{"formula": "thermal ALD of CoAl on Al/Co-terminated CoAl(110) from Co(iPr-amd)2, then Al(C2H5)3", "case": "doses: 10 Pa for 2 s then 100 Pa for 10 s, with 5 s purges, iPr-amd: N,N'-diisopropylacetamidinate", "xc": "a mean-field microkinetic model on rev-vdW-DF2 (worse than guessing on published processes)", "remark": "this model missed its lab check; the precursor already loosens a ligand as it lands; the model has no sink for the precursor's carbon, so any that stays limits growth; the cycles deposit an excess of the co-reactant's metal, with solid C favoured; the co-reactant alone keeps depositing its own metal", "net Al atom uptake per ALD cycle at 400 °C [atoms/nm²]": 30, "net Co atom uptake per ALD cycle at 400 °C [atoms/nm²]": 0.00}
{"formula": "thermal ALD cycle Ta(CH3O)5 → purge → Al(CH3)2Cl → purge → H2 → purge for Al3Ta on the Al-terminated (110) surface of Al3Ta", "case": "doses: 10 Pa for 2 s then 100 Pa for 10 s then 100 Pa for 10 s, with 5 s purges", "xc": "a mean-field microkinetic model on r²SCAN+rVV10//rev-vdW-DF2 (worse than guessing on published processes)", "remark": "this model missed its lab check; the model has no sink for the precursor's carbon, so any that stays limits growth; saturation is unsure, as dense layers rebuild the surface; no growth of Al3Ta, with solid TaC favoured; that may be false, as this functional puts deposition too far uphill; not yet steady", "net Al atom uptake per ALD cycle at 100 °C [atoms/nm²]": -0.0077, "net Ta atom uptake per ALD cycle at 100 °C [atoms/nm²]": 0.00}
{"formula": "thermal ALD of TiAl on Al-terminated γ-TiAl(110) from Ti(N(CH3)2)2Cl2, then AlI3, then H2", "case": "doses: 10 Pa for 2 s then 100 Pa for 10 s then 100 Pa for 10 s, with 5 s purges", "xc": "a mean-field microkinetic model on optB88-vdW//rev-vdW-DF2 (worse than guessing on published processes)", "remark": "this model missed its lab check; growth from the precursor alone may be false; the model has no sink for the precursor's carbon, so any that stays limits growth; saturation is unsure, as dense layers rebuild the surface; etching, with solid C favoured; that may be false, as this functional puts deposition too far uphill; the amount may depend on the film's assumed reach", "net Al atom uptake per ALD cycle at 400 °C [atoms/nm²]": -7.5, "net Ti atom uptake per ALD cycle at 400 °C [atoms/nm²]": -7.5}
{"formula": "thermal ALD cycle TiCl4 → purge → AlCl3 → purge → H2 → purge for Al3Ti on the Al-terminated (110) surface of Al3Ti", "case": "doses: 10 Pa for 2 s then 100 Pa for 10 s then 100 Pa for 10 s, with 5 s purges", "xc": "a mean-field microkinetic model on RPBE//rev-vdW-DF2 (worse than guessing on published processes)", "remark": "this model missed its lab check; saturation is unsure, as dense layers rebuild the surface; etching; that may be false, as this functional puts deposition too far uphill; the amount may depend on the film's assumed reach", "net Al atom uptake per ALD cycle at 200 °C [atoms/nm²]": -10, "net Ti atom uptake per ALD cycle at 200 °C [atoms/nm²]": -3.3, "net Al atom uptake per ALD cycle at 300 °C [atoms/nm²]": -11, "net Ti atom uptake per ALD cycle at 300 °C [atoms/nm²]": -3.8, "net Al atom uptake per ALD cycle at 400 °C [atoms/nm²]": -11, "net Ti atom uptake per ALD cycle at 400 °C [atoms/nm²]": -3.8}
{"formula": "thermal ALD of NiAl on Al/Ni-terminated NiAl(110) from Ni(CO)4, then AlH(CH3)2", "case": "doses: 10 Pa for 2 s then 100 Pa for 10 s, with 5 s purges", "xc": "a mean-field microkinetic model on r²SCAN+rVV10//rev-vdW-DF2 (worse than guessing on published processes)", "remark": "this model missed its lab check; growth from the precursor alone may be false; the model has no sink for the precursor's carbon, so any that stays limits growth; saturation is unsure, as dense layers rebuild the surface; no growth of NiAl, with solid C favoured; that may be false, as this functional puts deposition too far uphill; the co-reactant alone keeps depositing its own metal; the precursor alone deposits more if its residues can form a compound; not yet steady", "net Al atom uptake per ALD cycle at 300 °C [atoms/nm²]": 0.33, "net Ni atom uptake per ALD cycle at 300 °C [atoms/nm²]": 0.049}
{"formula": "thermal ALD of RuAl on Al-terminated RuAl(100) from Ru(chd)(CO)3, then AlH3(N(CH3)3)", "case": "doses: 10 Pa for 2 s then 100 Pa for 10 s, with 5 s purges, chd: 1,3-cyclohexadiene", "xc": "a mean-field microkinetic model on rev-vdW-DF2 (worse than guessing on published processes)", "remark": "this model missed its lab check; growth from the precursor alone may be false; the model has no sink for the precursor's carbon, so any that stays limits growth; some by-products' volatility is assumed; the cycles deposit an excess of the co-reactant's metal, with solid Al2O3 favoured; the co-reactant alone keeps depositing its own metal", "net Al atom uptake per ALD cycle at 200 °C [atoms/nm²]": 14, "net Ru atom uptake per ALD cycle at 200 °C [atoms/nm²]": 0.00, "net Al atom uptake per ALD cycle at 300 °C [atoms/nm²]": 2600, "net Ru atom uptake per ALD cycle at 300 °C [atoms/nm²]": 0.00}
{"formula": "thermal ALD of RhAl on Al/Rh-terminated RhAl(110) from [RhCl(PF3)2]2, then AlH3(N(CH3)3)", "case": "doses: 10 Pa for 2 s then 100 Pa for 10 s, with 5 s purges", "xc": "a mean-field microkinetic model on rev-vdW-DF2 (worse than guessing on published processes)", "remark": "this model missed its lab check; growth from the precursor alone may be false; growth, off the film's composition, with solid C favoured; the co-reactant alone keeps depositing its own metal", "net Al atom uptake per ALD cycle at 100 °C [atoms/nm²]": 7.7, "net Rh atom uptake per ALD cycle at 100 °C [atoms/nm²]": 0.88}
{"formula": "thermal ALD of CuAl2 on Al-terminated θ-CuAl2(001) from [Cu(Me-amd)]2, then Al(C2H5)3", "case": "doses: 10 Pa for 2 s then 100 Pa for 10 s, with 5 s purges, Me-amd: N,N'-dimethylacetamidinate", "xc": "a mean-field microkinetic model on RPBE//rev-vdW-DF2 (worse than guessing on published processes)", "remark": "this model missed its lab check; growth from the precursor alone may be false; the precursor already loosens a ligand as it lands; the model has no sink for the precursor's carbon, so any that stays limits growth; saturation is unsure, as dense layers rebuild the surface; no growth of CuAl2, with solid C favoured; that may be false, as this functional puts deposition too far uphill; not yet steady", "net Al atom uptake per ALD cycle at 300 °C [atoms/nm²]": 0.00, "net Cu atom uptake per ALD cycle at 300 °C [atoms/nm²]": 0.011}
{"formula": "Sc(acac)3/purge/AlCl3/purge/H2/purge sequence for thermal ALD of Al3Sc on Al/Sc-terminated Al3Sc(111)", "case": "doses: 10 Pa for 2 s then 100 Pa for 10 s then 100 Pa for 10 s, with 5 s purges, acac: acetylacetonate", "xc": "a mean-field microkinetic model on rev-vdW-DF2 (worse than guessing on published processes)", "remark": "this model missed its lab check; the model has no sink for the precursor's carbon, so any that stays limits growth; saturation is unsure, as dense layers rebuild the surface; no growth of Al3Sc, with solid Sc2O3 favoured; that may be false, as this functional puts deposition too far uphill", "net Al atom uptake per ALD cycle at 100 °C [atoms/nm²]": 0.00, "net Sc atom uptake per ALD cycle at 100 °C [atoms/nm²]": 0.00}
{"formula": "IrAl-on-IrAl(110) thermal ALD (Al/Ir-terminated starting surface, IrF6 pulse, then AlCl3 pulse, then H2 pulse)", "case": "doses: 10 Pa for 2 s then 100 Pa for 10 s then 100 Pa for 10 s, with 5 s purges", "xc": "a mean-field microkinetic model on RPBE//rev-vdW-DF2 (worse than guessing on published processes)", "remark": "this model missed its lab check; saturation is unsure, as dense layers rebuild the surface; self-limited growth, off the film's composition", "net Al atom uptake per ALD cycle at 300 °C [atoms/nm²]": 0.00, "net Ir atom uptake per ALD cycle at 300 °C [atoms/nm²]": 0.30, "net Al atom uptake per ALD cycle at 400 °C [atoms/nm²]": 0.00, "net Ir atom uptake per ALD cycle at 400 °C [atoms/nm²]": 1.7}